DFT results

With rev-vdW-DF2//r2SCAN+rVV10, we obtain for the reaction [C4H9S]* + MoCl5 → Cl* + [C4H9S]MoCl4 at a full inhibitor layer of butanethiol (bound by BuSH → C4H9S* + ½ H2; 6.1 per nm²), less one molecule per cell, on bare W(110) (1.48 nm² cell) (remark: not checked against measurements; the reference layer relaxed to a lower form) an overall reaction energy, separated reactants to separated products of 0.04 eV.

With optB88-vdW//r2SCAN+rVV10, we obtain for the reaction MoCl5 → MoCl4* + Cl* (opening one of the surface's Si-Si bonds) on Si(100)-(2×1) with Cl-Si-Si-Cl surface dimers (one Cl per dimer atom) (1.18 nm² of surface per supercell) (remark: not checked against measurements; the path runs on past a lower product) a ΔE<sub>rxn</sub> (separated reactants → adsorbed products) of 0.73 eV.

Calculations on the reaction Ru(acac)2(CO)2 → Ru(acac)(CO)2* + acac* (Ru(acac)2(CO)2 = bis(acetylacetonato)dicarbonylruthenium) at a full inhibitor layer of butanethiol (bound by BuSH → C4H9S* + ½ H2; 5.7 per nm²) on clean (0001) surface of ruthenium (surface cell area 1.57 nm², p = 10 Pa) with transition-state theory on r2SCAN+rVV10 (remark: not checked against measurements; a structure isn't fully relaxed; a surface atom is drawn up, over an unknown barrier; from a constrained structure, not a true saddle; the final products' energy is unknown; with estimated vibrations) yield a log10 of the site-normalized net reaction rate in s⁻¹ at 150 °C, with competing channels neglected of -87.6, a log10 of the site-normalized net reaction rate in s⁻¹ at 250 °C, with competing channels neglected of -71.6 and a log10 of the site-normalized net reaction rate in s⁻¹ at 350 °C, with competing channels neglected of -60.6.

With ωB97M-V//r2SCAN+rVV10, we obtain for the reaction O-H* + Co(iPr-amd)2 → O-Co(iPr-amd)* + HiPr-amd (Co(iPr-amd)2 = bis(N,N'-diisopropylacetamidinato)cobalt) at a full inhibitor layer of (dimethylamino)trimethylsilane (bound by SiMe3(NMe2) + H* → SiC3H9* + C2H7N; 0.7 per nm²) on methylated amorphous SiO2 (a model of SiOCH), with 2.8 Si-CH3 and 1.4 OH per nm² (1.45 nm² cell) (remark: not checked against measurements; its electronic state is in doubt; one patch of a glass that a learned potential made; the slab may have a lower form) a ΔE<sub>rxn</sub> (separated reactants → adsorbed products) of -0.61 eV.

Calculations on the reaction O-H* + SiH3(nBu) → O-SiH2(nBu)* + H2 (SiH3(nBu) = butylsilane) on a-HfO<sub>2</sub> with a surface OH coverage of 6.7 per nm² (1.19 nm² of surface per supercell) with optB88-vdW//r2SCAN+rVV10 (remark: not checked against measurements; one patch of a glass that a learned potential made) yield a ΔE<sub>rxn</sub> (separated reactants → adsorbed products) of -1.45 eV, an overall reaction energy, separated reactants to separated products of -1.36 eV, a ΔE<sub>rxn</sub> (separated reactants → separated products, surface annealed) of -1.54 eV and a product desorption energy of 0.10 eV.

With r2SCAN+rVV10, we obtain for the reaction [C7H8N]* + Ru(EtCp)2 → EtCp* + [C7H8N]Ru(EtCp) (Ru(EtCp)2 = bis(ethylcyclopentadienyl)ruthenium) at a full inhibitor layer of p-toluidine (bound by toluidine → C7H8N* + ½ H2; 5.6 per nm²) on clean TiN (100) facet (1.78 nm² of surface per supercell) (remark: not checked against measurements; a surface atom is drawn up, over an unknown barrier; an inhibitor lifts off the surface, over an unknown barrier; from a constrained structure, not a true saddle; its electronic state is in doubt) a transition-state energy relative to the separated reactants of 8.13 eV and an energy barrier with respect to the adsorbed state of 8.71 eV.

With transition-state theory on r2SCAN+rVV10, we obtain for the reaction [C2H3O2]* + HfCp2Me2 → Me* + [C2H3O2]Hf(C5H5)2Me* (HfCp2Me2 = bis(cyclopentadienyl)dimethylhafnium) at a full inhibitor layer of acetic acid (bound by AcOH → C2H3O2* + ½ H2; 6.7 per nm²), less one molecule per cell, on clean (111) surface of copper (surface cell area 1.48 nm², p = 10 Pa) (remark: not checked against measurements; from a constrained structure, not a true saddle; with estimated vibrations) an Arrhenius activation energy of the reaction from the adsorbed state at 250 °C of 0.46 eV, a log₁₀ of the Arrhenius prefactor for the surface reaction starting from the adsorbed state, in s⁻¹, at 250 °C of 12.0, a log10 of the surface reaction rate constant relative to the adsorbed state, k in s⁻¹, T = 250 °C of 7.6, a decadic logarithm of the reverse reaction rate constant, k in s⁻¹, at 250 °C of -0.9 and a log10 of the one-way (forward) rate per site in s⁻¹ at 250 °C, with no reverse reaction of -1.5.

Calculations on the reaction Mo(cht)(CO)3 → Mo(cht)(CO)2* + CO (Mo(cht)(CO)3 = tricarbonyl(cycloheptatriene)molybdenum) on amorphous WO<sub>3</sub> with an OH density of 4.1 nm⁻², as a model of native W oxide (1.46 nm² of surface per supercell) with rev-vdW-DF2//r2SCAN+rVV10 (remark: not checked against measurements; one patch of a glass that a learned potential made) yield an overall reaction energy, separated reactants to separated products of 0.74 eV and a ΔE<sub>rxn</sub> (separated reactants → separated products, surface annealed) of 0.59 eV.

Calculations on H2O adsorbed on a full inhibitor layer of 3-hexyne (bound by hexyne + H* → C6H11*; 2.8 per nm²) on model of the native oxide film on cobalt, wurtzite CoO(0001) with bridging OH at a surface density of 5.7 nm⁻² (1.40 nm² of surface per supercell) with transition-state theory on rev-vdW-DF2//r2SCAN+rVV10 (remark: r2SCAN+rVV10 missed its lab check on layers' densities and losses; includes a rearrangement of the surface; this method nearly closes the oxide's gap) yield an activation energy for molecular desorption from the Arrhenius equation at 250 °C of 0.63 eV, a log10 of the rate coefficient for molecular desorption in s⁻¹ at 150 °C of 9.6, a log10 of the rate coefficient for molecular desorption in s⁻¹ at 250 °C of 11.1, a log10 of the rate coefficient for molecular desorption in s⁻¹ at 350 °C of 12.1 and a log10 of the rate coefficient for molecular desorption in s⁻¹ at 450 °C of 12.7.

With r2SCAN+rVV10, we obtain for the reaction MoO2Cl2 → MoOCl2* + O* at a full inhibitor layer of hexanethiol (bound by HexSH → C6H13S* + ½ H2; 5.9 per nm²), less one molecule per cell, on clean (110) surface of molybdenum (1.54 nm² of surface per supercell) (remark: the inhibitors move aside, over an unknown barrier; the reference layer relaxed to a lower form) a shorter of the two reacting Mo-O distances at the TS of 2.04 angstrom and a longer reacting Mo–O bond distance at the saddle point of 2.29 angstrom.

With transition-state theory on HSE06-D3(BJ)//r2SCAN+rVV10, we obtain for the reaction O-H* + Hf(OiPr)4 → O-Hf(OiPr)3* + iPrOH (Hf(OiPr)4 = tetraisopropoxohafnium) on a-Al<sub>2</sub>O<sub>3</sub> with a surface OH coverage of 7.2 per nm² (surface cell area 2.22 nm², p = 10 Pa) (remark: r2SCAN+rVV10 missed its lab check on sticking probabilities; a lower path may exist; includes a surface proton's move; one patch of a glass that a learned potential made; the slab has a lower form) an Arrhenius activation energy of the reaction from the adsorbed state at 250 °C of 0.35 eV and a log10 of the surface reaction rate constant relative to the adsorbed state, k in s⁻¹, T = 250 °C of 9.2.

With r2SCAN+rVV10, we obtain for RuO4 adsorbed on bare WC(0001), ending in W (0.88 nm² cell) (remark: a bond of the adsorbed molecule is much longer than in the gas; a lower, reacted state exists) a change in the cell's dipole moment on adsorption (positive if its positive end points outward) of 0.03 e Å, a work-function shift on adsorption of -0.08 eV and a zero-point correction to the adsorption energy, ΔE<sub>ZPE</sub> of -0.01 eV.

With transition-state theory on rev-vdW-DF2//r2SCAN+rVV10, we obtain for the reaction C5H14NSi* → CH3* + C4H11NSi* at a full inhibitor layer of (dimethylamino)trimethylsilane (bound by SiMe3(NMe2) → SiC5H14N* + ½ H2; 2.0 per nm²) on bare Co(0001) (1.47 nm² cell) (remark: r2SCAN+rVV10 missed its lab check on layers' densities and losses; the products may lie far above their lowest places; with estimated vibrations) a decadic logarithm of the reverse reaction rate constant, k in s⁻¹, at 250 °C of 5.3.